Crystal	Case	Theory	Remark	Result
O replacing N at the 180° (11-20) DW in wurtzite-phase AlN	the armchair inversion boundary, charge +1, one defect per 107 Å² of wall	HSE06 on r²SCAN+rVV10 geometries	not checked against measurements; uncorrected for its images' field, which can attract the wall	defect binding energy at the domain wall, where positive values favour binding 0.114 eV; defect energy offset between the two domains, magnitude 0.000 eV
interstitial O at the 180° domain wall on (010) in polar orthorhombic (Pca21) HfO2	with the tetragonal pattern kept and the polar layers in register, charge -2, defect at (0, 0, 0.5) of the non-polar parent's cell, one defect per 53 Å² of wall	HSE06 on r²SCAN+rVV10 geometries	not checked against measurements; the defect partly reverses its neighbours; the defect changes its form as the wall passes; a layer can be half reversed, so the wall's places are only nominal; the extra O can hold its layer partly reversed; the wall slides freely from some places; uncorrected for its images' field, which can attract the wall	defect binding energy at the domain wall, where positive values favour binding 0.154 eV
V_O at the 180° (100) domain wall in orthorhombic Pca2_1 Hf0.5Zr0.5O2	with the tetragonal pattern kept and the polar layers in register, cations ordered in planes that alternate along c, charge +2, defect at (0.25, 0.75, 0.25) of the non-polar parent's cell, 3-fold O site, one defect per 51 Å² of wall	r²SCAN+rVV10	not checked against measurements; the defect changes its form as the wall passes; a layer can be half reversed, so the wall's places are only nominal; the periodic cell distorts the wall's potential step; the wall slides freely from some places; the fixed cell favours places midway through a step; uncorrected for its images' field, which can attract the wall	defect binding energy at the domain wall, where positive values favour binding 0.857 eV
Sc substituting for Al paired with an N vacancy at the 180° domain wall on (10-10) in wurtzite AlN	the zigzag inversion boundary IDB*, charge +1, defect at (0.333, 0.667, 0) and (0.667, 0.333, 0) of the non-polar parent's cell, one defect per 93 Å² of wall	HSE06 on r²SCAN+rVV10 geometries	not checked against measurements; uncorrected for its images' field, which can attract the wall	defect binding energy at the domain wall, where positive values favour binding 0.259 eV; defect energy offset between the two domains, magnitude 0.000 eV
180° domain wall on (010) in ferroelectric orthorhombic Pca2_1 Hf0.5Zr0.5O2 with W substituted for Hf at the wall	with the tetragonal pattern reversed and the polar layers in register, which is locally Pbca, cations ordered in planes that alternate along c, charge +2, defect at (0, 0, 0) of the non-polar parent's cell, one defect per 53 Å² of wall	r²SCAN+rVV10	not checked against measurements; uncorrected for its images' field, which can attract the wall	defect binding energy at the domain wall, where positive values favour binding -0.010 eV; defect energy offset between the two domains, magnitude 0.000 eV
Zr-for-Ti substitution at the (110) 180° domain wall of tetragonal PbTiO3	with a and b clamped to SrTiO3, charge 0, defect at (0.5, 0.5, 0.5) of the non-polar parent's cell, one defect per 91 Å² of wall	PBEsol on r²SCAN+rVV10 geometries	not checked against measurements	defect binding energy at the domain wall, where positive values favour binding 0.077 eV; defect energy offset between the two domains, magnitude 0.000 eV
Mg in place of Al paired with O in place of N at the 180° domain wall on (11-20) in wurtzite AlN	the armchair inversion boundary, charge 0, defect at (0.333, 0.667, 0) and (0.333, 0.667, -0.5) of the non-polar parent's cell, one defect per 107 Å² of wall	PBEsol on r²SCAN+rVV10 geometries	not checked against measurements	defect binding energy at the domain wall, where positive values favour binding 0.080 eV; defect energy offset between the two domains, magnitude 0.480 eV
Si replacing Al at the 180° (21-30) DW in wurtzite-phase AlN	an IDB* with a kink every 2½ cells, whose step moves those kinks, at +2% biaxial strain across the polar axis, charge +1, one defect per 82 Å² of wall	HSE06 on r²SCAN+rVV10 geometries	not checked against measurements; uncorrected for its images' field, which can attract the wall	defect binding energy at the domain wall, where positive values favour binding 0.083 eV; defect energy offset between the two domains, magnitude 0.000 eV
(La_Hf, V_O) defect pair at the 180° domain wall parallel to (100) in the polar orthorhombic Pca2₁ phase of Hf0.5Zr0.5O2	with the tetragonal pattern reversed and the polar layers in register, cations ordered in planes that alternate along c, charge +1, defect at (0, 0, 0) and (-0.25, -0.25, 0.25) of the non-polar parent's cell, 3-fold O site, one defect per 51 Å² of wall	PBEsol on r²SCAN+rVV10 geometries	not checked against measurements; a lower state, in which the wall leaves or distant rows reverse, isn't counted; the wall slides freely from some places; the wall is held partway through a step, so it depends on the defects' spacing; uncorrected for its images' field, which can attract the wall	defect binding energy at the domain wall, where positive values favour binding 0.979 eV
Al in place of Zn at the 180° domain wall on (11-20) in wurtzite ZnO	the armchair inversion boundary, charge +1, one defect per 116 Å² of wall	r²SCAN on r²SCAN+rVV10 geometries	not checked against measurements; uncorrected for its images' field, which can attract the wall	defect binding energy at the domain wall, where positive values favour binding 0.052 eV; defect energy offset between the two domains, magnitude 0.000 eV
proton bound to O at the head-to-tail 90° domain wall on (101) in tetragonal PbTiO3	charge +1, defect at (0.5, 0.5, 0) of the non-polar parent's cell, one defect per 89 Å² of wall	LDA on r²SCAN+rVV10 geometries	not checked against measurements; the periodic cell distorts the wall's potential step; uncorrected for its images' field, which can attract the wall	defect binding energy at the domain wall, where positive values favour binding 0.137 eV; defect energy offset between the two domains, magnitude 0.027 eV
(10-10) 180° domain wall decorated with a nitrogen vacancy in wurtzite GaN	the zigzag inversion boundary IDB*, charge +3, one defect per 99 Å² of wall	HSE06 on r²SCAN+rVV10 geometries	not checked against measurements; uncorrected for its images' field, which can attract the wall	defect binding energy at the domain wall, where positive values favour binding 0.460 eV; defect energy offset between the two domains, magnitude 0.000 eV
V_O at the 180° (100) domain wall in orthorhombic Pca2_1 ZrO2	with the tetragonal pattern kept and the polar layers in register, charge 0, defect at (0.25, 0.75, 0.25) of the non-polar parent's cell, 3-fold O site, one defect per 51 Å² of wall	r²SCAN on r²SCAN+rVV10 geometries	not checked against measurements; the wall slides freely from some places; the fixed cell favours places midway through a step	defect binding energy at the domain wall, where positive values favour binding 0.155 eV
Al-for-Ti substitution at the (100) 180° domain wall of tetragonal BaTiO3	with a and b clamped to SrTiO3, charge -1, defect at (0.5, 0.5, 0.5) of the non-polar parent's cell, one defect per 65 Å² of wall	LDA on r²SCAN+rVV10 geometries	not checked against measurements; uncorrected for its images' field, which can attract the wall	defect binding energy at the domain wall, where positive values favour binding 0.011 eV; defect energy offset between the two domains, magnitude 0.001 eV
180° domain wall on (010) in ferroelectric orthorhombic Pca2_1 HfO2 with Ti substituted for Hf at the wall	with the tetragonal pattern reversed and the polar layers in register, which is locally Pbca, charge 0, defect at (0, 0, 0) of the non-polar parent's cell, one defect per 53 Å² of wall	r²SCAN on r²SCAN+rVV10 geometries	not checked against measurements	defect binding energy at the domain wall, where positive values favour binding -0.003 eV; defect energy offset between the two domains, magnitude 0.000 eV
Zr substituting for Hf at a (011)-oriented head-to-tail 90° domain wall in ferroelectric orthorhombic HfO2 (Pca21)	a twin that exchanges b and c, by the operation (a,c,b), charge 0, defect at (0, 0, 0) of the non-polar parent's cell, one defect per 74 Å² of wall	r²SCAN on r²SCAN+rVV10 geometries	not checked against measurements	defect binding energy at the domain wall, where positive values favour binding -0.001 eV; defect energy offset between the two domains, magnitude 0.001 eV
O vacancy paired with Y replacing Hf at a head-to-tail 90° domain wall parallel to (011) in the ferroelectric o-phase (Pca21) of HfO2	a twin that exchanges b and c, by the operation (a,c,b), charge +1, defect at (0.5, 0, 0.5) and (0.25, -0.25, 0.75) of the non-polar parent's cell, 3-fold O site, one defect per 74 Å² of wall	r²SCAN+rVV10	not checked against measurements; the periodic cell distorts the wall's potential step; the wall slides freely from some places; uncorrected for its images' field, which can attract the wall	defect binding energy at the domain wall, where positive values favour binding 0.966 eV
F-for-O substitution at the (100) 180° domain wall of tetragonal PbTiO3	with a and b clamped to SrTiO3, charge +1, defect at (0, 0.5, 0.5) of the non-polar parent's cell, one defect per 65 Å² of wall	LDA on r²SCAN+rVV10 geometries	not checked against measurements; uncorrected for its images' field, which can attract the wall	defect binding energy at the domain wall, where positive values favour binding 0.082 eV; defect energy offset between the two domains, magnitude 0.000 eV
Yb in place of Li at the 180° domain wall on (11-20) in R3c LiNbO3	the Y wall, charge +2, defect at (0.25, 0.25, 0.25) of the non-polar parent's rhombohedral cell, one defect per 82 Å² of wall	r²SCAN+rVV10	not checked against measurements; uncorrected for its images' field, which can attract the wall	defect binding energy at the domain wall, where positive values favour binding 0.026 eV; defect energy offset between the two domains, magnitude 0.000 eV
180° domain wall on (010) in ferroelectric orthorhombic Pca2_1 Hf0.5Zr0.5O2 with Y substituted for Hf at the wall	with the tetragonal pattern reversed and the polar layers in register, which is locally Pbca, cations ordered in planes that alternate along c, charge -1, defect at (0, 0, 0) of the non-polar parent's cell, one defect per 53 Å² of wall	HSE06 on r²SCAN+rVV10 geometries	not checked against measurements; uncorrected for its images' field, which can attract the wall	defect binding energy at the domain wall, where positive values favour binding 0.045 eV; defect energy offset between the two domains, magnitude 0.001 eV
B replacing Al at the 180° (10-10) DW in wurtzite-phase AlN	the zigzag inversion boundary IDB*, charge 0, one defect per 185 Å² of wall	PBEsol on r²SCAN+rVV10 geometries	not checked against measurements	defect binding energy at the domain wall, where positive values favour binding 0.148 eV; defect energy offset between the two domains, magnitude 0.000 eV
Sn in place of Al at the 180° domain wall on (10-10) in wurtzite AlN	the zigzag inversion boundary IDB*, charge +1, one defect per 93 Å² of wall	PBEsol on r²SCAN+rVV10 geometries	not checked against measurements; uncorrected for its images' field, which can attract the wall	defect binding energy at the domain wall, where positive values favour binding 0.014 eV; defect energy offset between the two domains, magnitude 0.000 eV
Sc in place of Zr at the 180° domain wall on (010) in polar orthorhombic (Pca21) ZrO2	with the tetragonal pattern kept and the polar layers in register, charge -1, defect at (0, 0, 0) of the non-polar parent's cell, one defect per 54 Å² of wall	r²SCAN+rVV10	not checked against measurements; the wall slides freely from some places; uncorrected for its images' field, which can attract the wall	defect binding energy at the domain wall, where positive values favour binding -0.002 eV
Ta replacing Ga at the 180° (10-10) DW in wurtzite-phase GaN	the zigzag inversion boundary IDB*, charge +2, one defect per 99 Å² of wall	HSE06 on r²SCAN+rVV10 geometries	not checked against measurements; uncorrected for its images' field, which can attract the wall	defect binding energy at the domain wall, where positive values favour binding 0.200 eV; defect energy offset between the two domains, magnitude 0.000 eV
Gd replacing Al at the 180° (10-10) DW in wurtzite-phase AlN	the zigzag inversion boundary IDB*, charge 0, one defect per 93 Å² of wall	r²SCAN on r²SCAN+rVV10 geometries	not checked against measurements	defect binding energy at the domain wall, where positive values favour binding 0.037 eV; defect energy offset between the two domains, magnitude 0.000 eV
C in place of Hf at the 180° domain wall on (010) in polar orthorhombic (Pca21) Hf0.5Zr0.5O2	with the tetragonal pattern reversed and the polar layers in register, which is locally Pbca, cations ordered in planes that alternate along c, charge 0, defect at (0, 0, 0) of the non-polar parent's cell, one defect per 53 Å² of wall	LDA on r²SCAN+rVV10 geometries	not checked against measurements; the two domains differ here, though by symmetry they shouldn't	defect binding energy at the domain wall, where positive values favour binding -0.004 eV; defect energy offset between the two domains, magnitude 0.401 eV
Ta in place of Hf paired with N in place of O at the 180° domain wall on (010) in polar orthorhombic (Pca21) HfO2	with the tetragonal pattern reversed and the polar layers in register, which is locally Pbca, charge 0, defect at (0, 0, 0) and (0.25, -0.25, -0.25) of the non-polar parent's cell, 3-fold O site, one defect per 53 Å² of wall	HSE06 on r²SCAN+rVV10 geometries	not checked against measurements	defect binding energy at the domain wall, where positive values favour binding -0.005 eV; defect energy offset between the two domains, magnitude 0.451 eV
P replacing N at the 180° (21-30) DW in wurtzite-phase AlN	an IDB* with a kink every 2½ cells, whose step moves those kinks, charge 0, one defect per 82 Å² of wall	r²SCAN on r²SCAN+rVV10 geometries	not checked against measurements; a deeper place may be missing	defect binding energy at the domain wall, where positive values favour binding 0.057 eV
Al-for-Ti substitution at the (100) 180° domain wall of tetragonal PbTiO3	with a and b clamped to SrTiO3, charge -1, defect at (0.5, 0.5, 0.5) of the non-polar parent's cell, one defect per 65 Å² of wall	HSE06 on r²SCAN+rVV10 geometries	not checked against measurements; uncorrected for its images' field, which can attract the wall	defect binding energy at the domain wall, where positive values favour binding 0.137 eV; defect energy offset between the two domains, magnitude 0.002 eV
Ce replacing Al at the 180° (11-20) DW in wurtzite-phase AlN	the armchair inversion boundary, charge +1, one defect per 107 Å² of wall	r²SCAN+rVV10	not checked against measurements; uncorrected for its images' field, which can attract the wall	defect binding energy at the domain wall, where positive values favour binding 0.055 eV; defect energy offset between the two domains, magnitude 0.000 eV
(Al_Hf, V_O) defect pair at the 180° domain wall parallel to (010) in the polar orthorhombic Pca2₁ phase of Hf0.5Zr0.5O2	with the tetragonal pattern reversed and the polar layers in register, which is locally Pbca, cations ordered in planes that alternate along c, charge +1, defect at (0, 0, 0) and (0.25, -0.25, -0.25) of the non-polar parent's cell, 3-fold O site, one defect per 53 Å² of wall	PBEsol on r²SCAN+rVV10 geometries	not checked against measurements; uncorrected for its images' field, which can attract the wall	defect binding energy at the domain wall, where positive values favour binding -0.004 eV; defect energy offset between the two domains, magnitude 0.698 eV
(Y_Zr, V_O) defect pair at the 180° domain wall parallel to (100) in the polar orthorhombic Pca2₁ phase of ZrO2	with the tetragonal pattern reversed and the polar layers in register, charge +1, defect at (0, 0, 0) and (0.25, -0.25, -0.25) of the non-polar parent's cell, 3-fold O site, one defect per 51 Å² of wall	PBEsol on r²SCAN+rVV10 geometries	not checked against measurements; the wall slides freely from some places; the wall is held partway through a step, so it depends on the defects' spacing; uncorrected for its images' field, which can attract the wall	defect binding energy at the domain wall, where positive values favour binding 0.829 eV